First-principles data

Crystal, Symmetry, System, Method, Remark, Result
Mg2Pt4Pd2B, I4/mmm, "(101) surface, 18.6 Å film", DFT (PBEsol), -, E_surf 1.84 J/m²
N₅Ti₆, C2/m, -, MVS, -, mean density of states in a window of roughly ±0.4 eV centred on E_F 0.405 states/eV per atom
Co₆Hf₂Si₆Zr, Fmmm, "gallium incorporated on the silicon sublattice (site 2 of 2), sublattice concentration 1/18", r2SCAN meta-GGA, -, cell length a 5.253 angstrom; lattice constant b 9.574 angstrom; c lattice constant 15.76 angstrom; mean dopant–neighbour distance over the 5 closest atoms 2.312 angstrom; volumetric strain based on volume per atom 0.528 %
Fe₃Ti₂Zr, P4/mmm, -, r2SCAN meta-GGA, -, formation enthalpy -0.11 eV per atom
AcKSeTe, R3m, -, DFT (PBEsol), -, lowest Γ-point phonon frequency excluding acoustic modes (imaginary reported as negative) 80.60 cm⁻¹
Cs₃O₄Pt, I4/mmm, "fluorine incorporated on the oxygen sublattice, sublattice concentration 1/16", BEEF-vdW, doubtful: it includes the strain energy of another functional's geometry, ΔE_sub -2.70 eV
NbW, P4/nmm, "(001) surface, 12.9 Å film", HSE06 hybrid DFT, -, mean density of states in a window of roughly ±0.2 eV centred on E_F 0.892 states/eV per atom
AgAl₂Y, C2/m, "neutral yttrium vacancy (16-fold site), 36-site supercell, all Δμ = 0 relative to the elemental phases", HSE06 hybrid DFT, doubtful: it includes the strain energy of another functional's geometry, formation energy E_f 2.91 eV
calcium nitride bromide, R3̄m, "neutral nitrogen vacancy, 28-atom simulation cell", r2SCAN meta-GGA, -, "avg. 1NN radial relaxation around the defect (+ outward, − inward) 0.150 angstrom; largest host-atom relaxation distance 0.152 angstrom"
SrAl2Se2Te2, Cccm, "neutral Sr vacancy, 28-atom cell", r2SCAN meta-GGA, -, "avg. 1NN radial relaxation around the defect (+ outward, − inward) -0.045 angstrom; largest host-atom relaxation distance 0.115 angstrom"
(101̄0) Ga₃Mg₂Pd surface, P6₃/mmc, thickness t = 4.5 Å, DFT (PBEsol), -, work function Φ 3.94 eV
Bi₂Cl₂SSe, Pmc2₁, -, DFT-LDA, doubtful: it includes the strain energy of another functional's geometry, formation enthalpy -0.76 eV per atom
Ca₂GaPt₂Sn₃, Cm, -, vdW-DF3-opt1, -, mean density of states in a window of roughly ±0.4 eV centred on E_F 0.353 states/eV per atom
S₄SbV, P2/m, "sheet, thickness of 2 layers", rev-vdW-DF2, doubtful, mean density of states in a window of roughly ±0.2 eV centred on E_F 0.320 states/eV per atom
ordered GaSe₀.₅S₀.₅, R3m, "sheet, thickness of 3 layers", rSCAN, -, theoretical direct band gap 1.952 eV
Ca2Rh6B, Fm-3m, "(111) surface, 4.7 Å film", DFT-LDA, -, work function Φ 3.94 eV
La2Ir3Ga, R-3m, "Pt substituting for Ir, 1 in 12", DFT (PBEsol), -, mean density of states in a window of roughly ±0.4 eV centred on E_F 0.558 states/eV per atom
(0001) CsMo₃S₃ surface, P6₃/m, thickness t = 6.6 Å, r2SCAN+rVV10, -, E_surf 1.10 J/m²
ordered InP₀.₇₅Sb₀.₂₅, Pmm2, "neutral indium on the antimony site, 32-site supercell, all Δμ = 0 relative to the elemental phases", r2SCAN+D3(BJ)-ATM, -, formation energy E_f 1.52 eV
AsBaCuOSr, Pm, -, SOGGA11, -, theoretical energy gap 0.68 eV
(100) zircon-type holmium vanadate surface, -, thickness t = 3.6 Å, r2SCAN meta-GGA, -, maximum spin magnetic moment on a single atom 3.891 μ_B
In₂NTi₆, P4/mmm, -, vdW-DF-cx, -, mean density of states in a window of roughly ±0.4 eV centred on E_F 1.184 states/eV per atom
Co4Ga3Sn, R-3m, "Sb substituting for Sn, 1 in 4", DFT (PBEsol), doubtful, total spin moment per cell 7.478 μ_B
Mo₅NbW₄, P4/mmm, "neutral niobium vacancy, 40-atom simulation cell", r2SCAN meta-GGA, -, "avg. 1NN radial relaxation around the defect (+ outward, − inward) -0.022 angstrom; largest host-atom relaxation distance 0.031 angstrom"
zinc-blende ZnPo, -, "neutral polonium vacancy, 32-atom supercell, Zn-rich conditions", DFT (PBEsol), doubtful, formation energy E_f 2.29 eV
Ga₂In₄Se₃Te₃, Cm, "antimony incorporated on the tellurium sublattice (next to 2 Ga and 1 In), sublattice concentration 1/9", r2SCAN+D4, -, ΔE_sub 1.42 eV
VCu2, -, "(101) film, about 10 Å thick ({331} on the underlying cubic axes), with Au for the outermost Cu", optPBE-vdW, -, theoretical energy gap 0.00 eV
Br₆K₂SnSr, R3, "neutral potassium self-interstitial, 30-site supercell, all Δμ = 0 relative to the elemental phases", PET-OMat-S+D3(BJ) (machine-learned potential), -, formation energy E_f -0.89 eV
K₂MgSnTe₄, I4̄2m, "neutral magnesium vacancy, 32-site supercell, all Δμ = 0 relative to the elemental phases", MACE-MPA-0+D3(BJ) (machine-learned potential), -, formation energy E_f 2.76 eV
ordered In₀.₂Ga₀.₄Al₀.₄N, I4mm, -, DFT (PBEsol), -, formation enthalpy -0.46 eV per atom
A15 CoV₃, -, "antimony incorporated on the cobalt sublattice, sublattice concentration 1/8", DFT (PBEsol), -, ΔE_sub 0.97 eV
AgAl₁₂Cu, C2/m, -, DFT (PBEsol), -, average distance from Ag to its 12 nearest neighbors 2.774 angstrom; average distance from Cu to its 12 nearest neighbors 2.752 angstrom